Calculated properties

amorphous SiO2 surface bearing 4.1 OH groups per nm², reaction Ru(tmm)(CO)3 → Ru(tmm)(CO)2* + CO (Ru(tmm)(CO)3 = tricarbonyl(trimethylenemethane)ruthenium) at a full inhibitor layer of (dimethylamino)dimethyl(octyl)silane (bound by SiMe2(nOct)(NMe2) + H* → SiC10H23* + C2H7N; 2.8 per nm²), A = 1.45 nm², P = 10 Pa by transition-state theory on r2SCAN+rVV10 (remark: not checked against measurements; from a constrained structure, not a true saddle; one patch of a glass that a learned potential made; the slab has a lower form; with estimated vibrations) -> log10(ν / s⁻¹) of the reaction out of the adsorbed state at 250 °C 11.9, log10(k/s⁻¹) from the adsorbed state at 250 °C -28.0